Simulation summary

SCAN+rVV10 run on GaHf6N [R-3, no. 148] (remark: doubtful: it includes the strain energy of another functional's geometry) finished: formation energy = -0.6 eV per atom
PBEsol run on TmRbSe2 [R-3m, no. 166] finished: formation energy = -1.6 eV per atom
MACE-MPA-0 (machine-learned potential) run on Ga2Al2Sc3N7 [R3m, no. 160] finished: formation energy = -1.2 eV per atom
AM05 run on Al2FeLa3O9 [Cmmm, no. 65] (remark: doubtful: it includes the strain energy of another functional's geometry) finished: formation energy = -3.0 eV per atom
PET-MAD-S 1.6 (machine-learned potential) run on AuAlS2 [P42/m] finished: formation energy = -0.8 eV per atom
PET-OMat-S (machine-learned potential) run on In4Ni [I41/a, no. 88] finished: formation energy = -0.1 eV per atom
PBEsol run on SnMnLi2S4 [Pc, no. 7] finished: formation energy = -0.8 eV per atom
LDA run on BaLaFe2O6 [P4/mmm] (remark: doubtful: it includes the strain energy of another functional's geometry) finished: formation energy = -2.6 eV per atom
PBEsol run on HfSrSe3 [Cmcm, no. 63] finished: formation energy = -1.6 eV per atom
r2SCAN run on SnHgCs2S4 [C2, no. 5] finished: formation energy = -0.9 eV per atom
MS0 run on Pt2YSb [P63/mmc, no. 194] finished: formation energy = -1.1 eV per atom
PET-OMat-S (machine-learned potential) run on Sn2Cu2Dy [I4/mmm, no. 139] finished: formation energy = -0.3 eV per atom
revTPSS run on Hg3CdS4 [P-43m, no. 215] (remark: doubtful: it includes the strain energy of another functional's geometry) finished: formation energy = -0.2 eV per atom
SCAN run on Ga2Mn [P4/mmm, no. 123] (remark: doubtful: it includes the strain energy of another functional's geometry) finished: formation energy = -0.2 eV per atom
r2SCAN+rVV10 run on Cu3VZr2 [P4/mmm, no. 123] (remark: doubtful: the cells may be in different spin or electronic states, so their differences needn't come from the stated change) finished: formation energy = 0.0 eV per atom
r2SCAN run on SnSc2S4 [Cmcm, no. 63] finished: formation energy = -1.7 eV per atom